At the r²SCAN level, an In atom (neighbours O at 2.14, 2.17, 2.19, 2.23, 2.30 and 2.34 Å; nearest metal In at 3.10 Å; 2.68 Å from the defect) at interstitial H (charge +1; as a hydroxyl; nearest metals In at 2.4 Å, In at 2.4 Å, In at 2.7 Å, Ga at 2.7 Å and Ga at 2.9 Å) in amorphous oxide of In and Ga in the atomic ratio 2:1 (remark: not checked against measurements; a learned potential made the glass; without the cell's charged background, about 0.2 eV higher per unit of positive charge; with the core hole its sign may differ) shows an initial-state ΔBE(In 1s) vs. the In mean in the defect-free film of 0.28 eV and a ΔE_B(In 1s, initial state) with respect to the same site in the defect-free cell of 0.21 eV. At the HSE06 on r2SCAN geometries level, an O atom (bonded to 2 In and 1 Ga; 2.55 Å from the defect) at an O vacancy holding one H (charge -1; as H on metal; the missing O was bonded to 2 In and 1 Ga; nearest metals In at 1.8 Å, In at 1.8 Å, Ga at 2.1 Å, In at 3.1 Å and Ga at 3.2 Å) in amorphous In-Ga-Zn-O (In:Ga:Zn = 4:2:3) (remark: such values missed their lab check; a learned potential made the glass; it may ionize in a larger cell; metals trap two of the electrons, and in HSE06 such forms are almost never as stable as charge +1) shows a ¹⁷O NMR quadrupolar coupling parameter C_Q of 4.46 MHz. According to r²SCAN, rhenium substituting for gallium in CuAu-I ordered InGaAs2 (P-4m2, #115) (net magnetization 1 μB (q = +1), 0 μB (q = 0)) (remark: one charge would lose its carrier to a band; such values missed their lab check) has a photoluminescence linewidth at 0 K for recombination of a valence-band hole with the defect in charge state 0 of 0.09 eV. According to HSE06, zinc substituting for lanthanum in hexagonal lanthanum(III) oxide (P-3m1, #164) (charge +2, spin 3/2, about C3v symmetry, nucleus: O with 4 La at 2.29 to 2.47 Å, 4.93 Å from the atom with the most spin, mean of 3 alike) (remark: a lower, rearranged state exists; the ground state is unsure) has an atomic p spin population ρ_p (PAW sphere) of 0.017 electrons. At the HSE06 level, palladium substituting for scandium in monoclinic ScAl7N8 (Cm, #8) (alloy with ordered site occupancies) shows a photoluminescence linewidth at room temperature for recombination of a valence-band hole with the defect in charge state -1 of 0.52 eV. According to r2SCAN ΔSCF on r2SCAN+rVV10 geometries, a surface Al atom (bonded to 5 O, and to O of the adsorbate; 1.6 Å below the adsorbate-free surface's top heavy atom; one of 2 alike) beside reacted acetylacetone (enol) (split into C5H7O2 (on Al) and H (on O)) on hydroxylated α-Al2O3(1-102) (4.1 terminal OH/nm², 4.1 bridging OH/nm²) (adsorbate coverage of 0.82 per nm²) (remark: other products may be lower) has a binding energy offset of the aluminum 2p3/2 photoemission peak from the substrate's own peak of 0.53 eV, an initial-state part of BE(Al 2p3/2) − BE(substrate Al 2p3/2) of 0.38 eV and a final-state component of the Al 2p3/2 CLS (referenced to the substrate line) of 0.15 eV. At the rev-vdW-DF2 level, cyclo[C(CH)CHCHCHCH](ads) + O(ads) → cyclo[C(C)CHCHCHCH](ads) + OH(ads) on Rh(100) (remark: not checked against measurements) shows a Δ_rE for separately adsorbed species of -0.09 eV. According to rev-vdW-DF2, an ordered monolayer of the carboxylic acid C5H10O2 (R-COOH → RCOO* + ½ H2, R = butyl) on bare Ti(0001) surface (grafting density 5.39 molecules/nm², 2 per simulation cell) (remark: this kind of calculation missed its lab check; r2SCAN+rVV10's magnetism here may be an artefact; such changes were mostly too negative; a carboxylate has bent over, and binds through its carbon too; without spin, though the layer may be magnetic) has a coating-induced work function change of -1.43 eV. At the PBEsol level, the band of the O-C stretch of CH3 bonded to O (mixed with the Hf-O stretch of O bonded to C and Hf; the higher in wavenumber of 2 such; one mode per cell) at the reacting site after the step O-Hf(OMe)3* + H2O → O-Hf(OH)(OMe)2* + MeOH (earlier: Hf(OMe)4 monomer binds at O-H and loses OMe as MeOH) on (101) surface of α-cristobalite SiO2 with 4.9 Q³ silanols/nm² (A_cell = 1.6 nm²) (remark: not checked against measurements; the product may have lower forms) shows an absolute IR intensity A per cell (E-field perpendicular to the surface) of 180 km/mol. According to r2SCAN+rVV10, the band of the symmetric C-H stretch of CH3 bonded to three Ru (3 modes per cell) at the reacting site after the step AlMe2* → AlMe* + Me* (earlier: AlMe3 monomer dissociates at its bond to Me) on bare Ru(0001) (1.0 nm² cell) (remark: such values missed their lab check in r2SCAN+rVV10; one Me had left the Al atom beforehand, which the equation doesn't show; the product may have lower forms) has a harmonic vibrational frequency of the band's lowest mode of 2763 cm⁻¹ and an upper end of the band's harmonic frequency range of 2778 cm⁻¹. According to HSE06 on r2SCAN geometries, a Ga atom (bonded to 5 O; to 4 O without the defect; 3.15 Å from the defect) at an O vacancy holding one H (charge +1; as H on metal; the missing O was bonded to 3 Ga; nearest metals Ga at 1.7 Å, Ga at 2.7 Å, Ga at 2.8 Å, Ga at 3.1 Å and Ga at 3.4 Å) in amorphous oxide of Ga and Zn in the atomic ratio 5:1 (remark: such values missed their lab check; a learned potential made the glass) has a ⁷¹Ga quadrupolar coupling constant C_Q of -16.1 MHz. At the harmonic transition-state theory on RPBE//rev-vdW-DF2 level, the reaction Al(hfac)(CH3)* → Al(hfac)* + CH3* on Al/Cu-terminated θ-CuAl2(101) (hfac: hexafluoroacetylacetonate) shows a lg(k_fwd/s⁻¹) at 200 °C of 4.1, a lg(k_fwd/s⁻¹) at 300 °C of 5.6, a lg(k_fwd/s⁻¹) at 400 °C of 6.6 and a log10 of the reverse reaction rate per site in s⁻¹ at unit coverages and 300 °C of 9.2. According to DD-PBE0 on HSE06 geometries, the complex formed by lithium substituting for zinc and silver substituting for zinc in wurtzite zinc(II) oxide (charge -1, spin 1/2, about Cs symmetry, nucleus: Zn with 4 O at 1.94 to 1.99 Å, 3.0 Å from the atom with the most spin, mean of 2 alike) (remark: the isotropic part lacks core polarization) has a ⁶⁷Zn isotropic hyperfine interaction A_iso of -3.75 MHz and an axial hyperfine parameter b(⁶⁷Zn) (where A∥ = a + 2b) of -0.55 MHz. According to r2SCAN+rVV10 on rescaled r2SCAN geometries, the fluorine interstitial in tetragonal Ta4N3 (I4/mmm, #139) (lowest-energy site, F referenced to gas-phase F2) (remark: not checked against measurements) has an energy of solution ΔE_sol (ZPE not included) of -0.06 eV and a heat of solution with the ZPE correction calculated in r2SCAN of -0.03 eV. At the HSE06 level, interstitial C near the nitrided SiO2/4H-SiC(11-20) interface (in amorphous SiO2, 5.3 Å from interface 2, coordinated by 1 O and 1 Si in charge state +2 and by 1 O and 2 Si in charge state -1) (remark: one site in one model; this method missed its lab check) shows an isotropic part of the 17O hyperfine tensor at the atom with the largest spin, charge state +1 of -30.7 MHz. At the ωB97M-V//ωB97X-D3(BJ) level, the gas-phase dissociation W(CO)4(py)⁻ → W(CO)4⁻ + pyridine (py: pyridine) (remark: not checked against measurements) shows a ΔE of dissociation at 0 K of 1.37 eV. At the r²SCAN level, an O atom (bonded to 4 In; 3.27 Å from the defect) at interstitial H (charge -1; as H on metal; nearest metals Zn at 1.6 Å, Zn at 1.6 Å, In at 2.9 Å, In at 2.9 Å and In at 3.2 Å) in amorphous oxide of In and Zn in the atomic ratio 1:1 (remark: such values missed their lab check; a learned potential made the glass; usually not the lowest form at this charge; includes a lasting rearrangement of the glass) shows a ¹⁷O NMR quadrupolar coupling parameter C_Q of -1.92 MHz and an electric field gradient asymmetry parameter of 0.85. According to r2SCAN molecular dynamics, the recoil ejection of SiHO2 from the surface of H-capped Si0.5Ge0.5(100)-(2×1) surface (one H per dimer atom) to which 6.5 O per nm² have been added (kick along the outward normal to the group SiHO2 as a whole with ligands that it shared with its neighbours, which has 1 Si-O, 1 O-Ge and 1 O-Si bonds to the surface and whose Si lies 1.21 Å below the highest atom, 1.22 nm² cell at 0 K, one trajectory after a recoil of 16.16 eV) has an increase in potential energy at t = 7.74 fs of 3.16 eV, an increase in potential energy at t = 16.42 fs of 6.53 eV, an increase in potential energy at t = 26.92 fs of 8.21 eV, an increase in potential energy at t = 38.92 fs of 9.71 eV, an increase in potential energy at t = 52.79 fs of 10.35 eV and an increase in potential energy at t = 68.34 fs of 10.26 eV. According to r²SCAN, a Zn atom (with a share of the trapped electrons; neighbours O at 1.92, 2.02 and 2.05 Å; nearest metal In at 2.55 Å; 6.4 Å from the defect) at an O vacancy holding one H (charge -1; as H on metal; the missing O was bonded to 3 In and 1 Zn; nearest metals In at 2.0 Å, Zn at 2.4 Å, In at 2.4 Å, In at 2.5 Å and Zn at 2.9 Å) in amorphous In-Ga-Zn-O (In:Ga:Zn = 2:1:3) (remark: not checked against measurements; a learned potential made the glass; metals trap two of the electrons, and in HSE06 such forms are almost never as stable as charge +1; includes a lasting rearrangement of the glass; without the cell's charged background, about 0.2 eV higher per unit of positive charge; with the core hole its sign may differ) has an initial-state ΔBE(Zn 1s) vs. the Zn mean in the defect-free film of 0.93 eV and a ΔE_B(Zn 1s, initial state) with respect to the same site in the defect-free cell of 0.61 eV. According to RPBE//rev-vdW-DF2, the reaction Ir(EtCp)(CO)2* → Ir(EtCp)(CO)* + CO* on Ir(111) precovered with 7.4 O per nm² (lateral cell area: 1.61 nm²) (remark: the saddle has no imaginary mode on a rigid slab) has an energy of the activated complex relative to the reactant in the gas phase of 1.06 eV. According to HSE06 on r2SCAN+rVV10 geometries, charge-compensated Y-doped tetragonal ZrO2 (P42/nmc) with Y on 12.5% of cation sites and vacancies on 3.12% of O sites (in-plane lattice fixed to the polar phase's (001) plane at +2% biaxial strain, most stable orientation of this phase, one Zr28Y4O62 special quasirandom structure) (remark: not checked against measurements; a more distorted form of the stress-free polar phase is lower; the tetragonal cell is distorted, and is tetragonal only on average) has a shift of the highest occupied level from its position in the polar Pca2_1 film, using anion alignment of -0.04 eV and an anion-aligned conduction band edge, with the polar Pca21 film's conduction band edge as zero of 0.39 eV. At the r2SCAN+rVV10 level, a two-layer ZrSSe on HfSe2 heterostructure in the AbC BaC stacking, with Se-Zr-S sequence from the bottom in the top layer (atomic planes listed from the bottom, A/B/C for anions, layers strained to share one in-plane unit cell) (remark: not checked against measurements) shows a relative stacking energy (AbC AcB set to zero) of -0.40 meV per unit cell, a vertical distance between the nearest atomic planes of adjacent layers of 3.181 Å, a ΔV (top vacuum − bottom vacuum) of -22.2 mV, an ω_shear (rigid layers) of 13.6 cm⁻¹, a rigid-layer LBM frequency of 30.3 cm⁻¹ and an electron transfer between the layers (positive when the upper layer gains electrons) of 2.42 ×10¹² cm⁻². At the RPBE level, C interstitial transport along the (101) twin in MnP-structured NiSi (remark: not checked against measurements; some host atoms leave their sites in the lowest form) shows a migration energy along [010] of 1.03 eV, a migration energy along [-101] of 1.23 eV, a lowest-direction migration energy relative to bulk of 0.13 eV and a migration barrier in the easiest direction minus the bulk's, plus the segregation energy of -1.12 eV. According to harmonic transition-state theory on RPBE//rev-vdW-DF2, dissociation of adsorbed SiH3Cl into SiH2Cl* and H* on Si-terminated CoSi2(111) bearing 0.7 ⁱPr-DAD per nm² (1.49 nm² cell, iPr-dad: 1,4-diisopropyl-1,4-diazabutadiene) (remark: the saddle is mainly another motion than the bond's breaking; DFT didn't follow the whole path; the reactant is unbound in this method, so this means little) has a lg(k_fwd/s⁻¹) at 200 °C of 8.2, a lg(k_fwd/s⁻¹) at 300 °C of 8.9 and a lg(k_fwd/s⁻¹) at 400 °C of 9.3. According to RPBE, fluorine interstitial at the coincident-site interface joining IrAl(110) to the Ta-terminated WC-type TaN(0001) face (A = 1.14 nm² per solute, coincidence lattice of 9:16 surface meshes, azimuthal rotation 5.9°, TaN strained by -0.4% and -4.2%) (remark: not checked against measurements; an idealized interface, with no sites tried inside the TaN) has an E_seg at the most stable site, relative to a bulk IrAl interstitial site (negative = bound) of -2.37 eV. At the ωB97M-V/SMD//B3LYP-D4 level, the aqueous cleavage of the Si-O bond of Si(OSi(OH)3)2(OH)-OSi(OH)3 (a cluster model of SiO2) by water (helped by H3PO4) (3 additional explicit H₂O, etchant at 1 mol L⁻¹, associative reaction path) (remark: this method missed its lab check) shows a gas-phase electronic component of the free-energy barrier at 25 °C of -40.4 kJ mol⁻¹, an implicit-solvent correction to the activation free energy at 25 °C of 35.3 kJ mol⁻¹, a ZPE contribution to ΔG‡ at 25 °C of 16.0 kJ mol⁻¹, a thermal enthalpy contribution to ΔG‡ at 25 °C of -6.5 kJ mol⁻¹ and a -TΔS term in the Gibbs free energy barrier at 25 °C of 76.2 kJ mol⁻¹. According to HISS, N replacing O, plus added F, near the interface of an amorphous Al2O3 layer on amorphous InGaZnO4 (distance from interface 1 into the amorphous InGaZnO4: 2.5 Å) (remark: one site in one model; includes a wider rearrangement of the stack; an unsure charge correction; not checked against measurements) has a reaction energy of passivation by HF with release of 1/2 H2, Fermi level at midgap of amorphous InGaZnO4 (negative = exothermic) of 0.80 eV. At the PBEsol level, diffusion of the pair of substitutional Mn and a vacancy on Ru sites along the Σ5 (310)[001] symmetric tilt grain boundary in CsCl-type RuAl (remark: not checked against measurements) shows a segregation energy of the defect from the RuAl lattice interior (negative = trapped at the boundary) of -1.03 eV. According to G0W0@ωB97X-D3(BJ)//ωB97X-D3(BJ), gaseous Co(CO)2(NO)(SMe2) (name: dicarbonyl(dimethyl sulfide)(nitrosyl)cobalt) (remark: not checked against measurements; spin-contaminated) has an ionization energy of occupied level 37, counted from the highest, degenerate levels grouped of 25.8 eV, an ionization energy of occupied level 38, counted from the highest, degenerate levels grouped of 34.6 eV and an ionization energy of occupied level 39, counted from the highest, degenerate levels grouped of 35.1 eV. At the LAK on r2SCAN geometries level, an H atom (neighbours Zn at 1.63 Å (which has 3 O), Zn at 1.67 Å (3 O); nearest O at 2.41 and 2.85 Å) at an O vacancy with one H 3.4 Å away (charge -1; as H on metal; the missing O was bonded to 1 Ga and 2 Zn; the metals nearest to the vacant site are Zn at 1.6 Å, Zn at 1.7 Å, Zn at 2.1 Å, Zn at 2.2 Å and Zn at 3.3 Å) in amorphous In-Ga-Zn oxide (In:Ga:Zn = 1:1:4) (remark: such values missed their lab check, which had only other elements; a learned potential made the glass; it may ionize in a larger cell; metals trap two of the electrons, and in HSE06 such forms are almost never as stable as charge +1; includes a lasting rearrangement of the glass) shows a quadrupolar coupling C_Q(²H) of 0.081 MHz and an electric field gradient asymmetry parameter of 0.20. At the RPBE on r2SCAN+rVV10 geometries level, a zero-bias junction of FE Hf0.5Zr0.5O2(001) (Pca2_1) with O-terminated IrO2(100) on both sides (8 cation planes thick, ordered alloy, rutile IrO2 strained to fit the film, abrupt single-domain model, polarization counted from cubic fluorite, with 1 O added for each outermost cation at its top interface) (remark: not checked against measurements; carriers spilled into the film in r2SCAN+rVV10, so barriers and fields reflect a pinned band edge, not the interface) shows a ferroelectric modulation of the two-interface mean electron barrier (P↑ minus P↓) of 1.46 eV. According to r2SCAN+rVV10 on rev-vdW-DF2 geometries, an ordered monolayer of the carboxylic acid C13H26O2 (R-COOH → RCOO* + ½ H2, R = dodecyl) on bare WC(0001), ending in W (remark: this kind of calculation missed its lab check; at one density or more, a carboxylate has bent over, and binds through its carbon too) has an energetically most favorable coverage on a per-molecule basis (out of 3.9, 4.55 and 5.47) of 5.47 molecules/nm².